Calculated properties

Q: What does r2SCAN+U give for SrNi3C4O12 in R32, No. 155?
A: The Sr root mean square displacement (1D RMSD) at 298 K is 0.094 Å, the Ni root mean square displacement (1D RMSD) at 298 K is 0.076 Å, the C root mean square displacement (1D RMSD) at 298 K is 0.079 Å and the O root mean square displacement (1D RMSD) at 298 K is 0.101 Å.

Q: What does r2SCAN+U give for V2O3 in P-1, No. 2?
A: The V root mean square displacement (1D RMSD) at 298 K is 0.062 Å and the O root mean square displacement (1D RMSD) at 298 K is 0.071 Å.

Q: What does r2SCAN+rVV10 give for CdI2-type ZrTe2?
A: The Zr root mean square displacement (1D RMSD) at 298 K is 0.097 Å and the Te root mean square displacement (1D RMSD) at 298 K is 0.090 Å.

Task: estimate the r2SCAN result for Cr4Al13Si4 in F-43m.
Answer: Cr root mean square displacement (1D RMSD) at 298 K 0.057 Å, Al root mean square displacement (1D RMSD) at 298 K 0.085 Å and Si root mean square displacement (1D RMSD) at 298 K 0.070 Å

Q: What does r2SCAN give for spinel Cr2CdSe4?
A: The Cd root mean square displacement (1D RMSD) at 298 K is 0.103 Å, the Cr root mean square displacement (1D RMSD) at 298 K is 0.085 Å and the Se root mean square displacement (1D RMSD) at 298 K is 0.089 Å.

Task: estimate the r2SCAN result for Y2O4 in C2/m, No. 12.
Answer: Y root mean square displacement (1D RMSD) at 298 K 0.065 Å and O root mean square displacement (1D RMSD) at 298 K 0.078 Å

Q: What does r2SCAN give for Li3BP2O8 in P-1, No. 2?
A: The Li root mean square displacement (1D RMSD) at 298 K is 0.127 Å, the B root mean square displacement (1D RMSD) at 298 K is 0.078 Å, the P root mean square displacement (1D RMSD) at 298 K is 0.072 Å and the O root mean square displacement (1D RMSD) at 298 K is 0.093 Å.

Task: estimate the r2SCAN result for AgHf2 in I4/mmm, No. 139.
Answer: Hf root mean square displacement (1D RMSD) at 298 K 0.069 Å and Ag root mean square displacement (1D RMSD) at 298 K 0.099 Å

Task: estimate the r2SCAN result for Mg3(BO3)F3 in P63/m.
Answer: Mg root mean square displacement (1D RMSD) at 298 K 0.072 Å, B root mean square displacement (1D RMSD) at 298 K 0.065 Å, O root mean square displacement (1D RMSD) at 298 K 0.073 Å and F root mean square displacement (1D RMSD) at 298 K 0.085 Å

Q: What does r2SCAN+rVV10 give for Ba2ZnGeO in P21/m?
A: The Ba root mean square displacement (1D RMSD) at 298 K is 0.107 Å, the Zn root mean square displacement (1D RMSD) at 298 K is 0.101 Å, the Ge root mean square displacement (1D RMSD) at 298 K is 0.105 Å and the O root mean square displacement (1D RMSD) at 298 K is 0.127 Å.

Q: What does r2SCAN give for SnRuFeTi in F-43m, No. 216?
A: The Ti root mean square displacement (1D RMSD) at 298 K is 0.063 Å, the Fe root mean square displacement (1D RMSD) at 298 K is 0.063 Å, the Ru root mean square displacement (1D RMSD) at 298 K is 0.057 Å and the Sn root mean square displacement (1D RMSD) at 298 K is 0.059 Å.

Task: estimate the r2SCAN result for TiHfBa2N4 in P4mm, No. 99.
Answer: Ba root mean square displacement (1D RMSD) at 298 K 0.090 Å, Hf root mean square displacement (1D RMSD) at 298 K 0.060 Å, Ti root mean square displacement (1D RMSD) at 298 K 0.064 Å and N root mean square displacement (1D RMSD) at 298 K 0.088 Å

Task: estimate the r2SCAN+U result for WCrCoO6 in P4_2nm, No. 102.
Answer: Co root mean square displacement (1D RMSD) at 298 K 0.050 Å, Cr root mean square displacement (1D RMSD) at 298 K 0.053 Å, W root mean square displacement (1D RMSD) at 298 K 0.049 Å and O root mean square displacement (1D RMSD) at 298 K 0.066 Å

Q: What does r2SCAN+U give for NiZnSr3O6 in R-3c, No. 167?
A: The Sr root mean square displacement (1D RMSD) at 298 K is 0.073 Å, the Zn root mean square displacement (1D RMSD) at 298 K is 0.080 Å, the Ni root mean square displacement (1D RMSD) at 298 K is 0.056 Å and the O root mean square displacement (1D RMSD) at 298 K is 0.080 Å.

Task: estimate the r2SCAN result for CoZrP in Pnma, No. 62.
Answer: Zr root mean square displacement (1D RMSD) at 298 K 0.055 Å, Co root mean square displacement (1D RMSD) at 298 K 0.064 Å and P root mean square displacement (1D RMSD) at 298 K 0.061 Å

Task: estimate the r2SCAN result for RhInZnO4 in Imma, No. 74.
Answer: Zn root mean square displacement (1D RMSD) at 298 K 0.078 Å, In root mean square displacement (1D RMSD) at 298 K 0.068 Å, Rh root mean square displacement (1D RMSD) at 298 K 0.055 Å and O root mean square displacement (1D RMSD) at 298 K 0.072 Å

Q: What does r2SCAN+rVV10 give for NbBa3P3O in Pnma, No. 62?
A: The Ba root mean square displacement (1D RMSD) at 298 K is 0.109 Å, the Nb root mean square displacement (1D RMSD) at 298 K is 0.089 Å, the P root mean square displacement (1D RMSD) at 298 K is 0.113 Å and the O root mean square displacement (1D RMSD) at 298 K is 0.103 Å.

Q: What does r2SCAN give for half-Heusler TiNiGe in F-43m?
A: The Ti root mean square displacement (1D RMSD) at 298 K is 0.062 Å, the Ni root mean square displacement (1D RMSD) at 298 K is 0.062 Å and the Ge root mean square displacement (1D RMSD) at 298 K is 0.063 Å.

Task: estimate the r2SCAN result for SnIrY in Pnma, No. 62.
Answer: Y root mean square displacement (1D RMSD) at 298 K 0.086 Å, Ir root mean square displacement (1D RMSD) at 298 K 0.083 Å and Sn root mean square displacement (1D RMSD) at 298 K 0.081 Å

Q: What does r2SCAN give for AlLu3O6 in Cmc2_1, No. 36?
A: The Lu root mean square displacement (1D RMSD) at 298 K is 0.062 Å, the Al root mean square displacement (1D RMSD) at 298 K is 0.063 Å and the O root mean square displacement (1D RMSD) at 298 K is 0.073 Å.

Task: estimate the r2SCAN result for MgCs3H5 in I4/mcm, No. 140.
Answer: Cs root mean square displacement (1D RMSD) at 298 K 0.179 Å, Mg root mean square displacement (1D RMSD) at 298 K 0.155 Å and H root mean square displacement (1D RMSD) at 298 K 0.244 Å

Q: What does r2SCAN give for Ca5Si2N6 in C2/c?
A: The Ca root mean square displacement (1D RMSD) at 298 K is 0.095 Å, the Si root mean square displacement (1D RMSD) at 298 K is 0.066 Å and the N root mean square displacement (1D RMSD) at 298 K is 0.084 Å.

Task: estimate the r2SCAN result for Cu2ZnSnS4 in I-42m.
Answer: Cu root mean square displacement (1D RMSD) at 298 K 0.125 Å, Zn root mean square displacement (1D RMSD) at 298 K 0.106 Å, Sn root mean square displacement (1D RMSD) at 298 K 0.091 Å and S root mean square displacement (1D RMSD) at 298 K 0.095 Å

Task: estimate the r2SCAN+rVV10 result for In2BaTe2Se2 in Cccm, No. 66.
Answer: Ba root mean square displacement (1D RMSD) at 298 K 0.130 Å, In root mean square displacement (1D RMSD) at 298 K 0.128 Å, Te root mean square displacement (1D RMSD) at 298 K 0.127 Å and Se root mean square displacement (1D RMSD) at 298 K 0.125 Å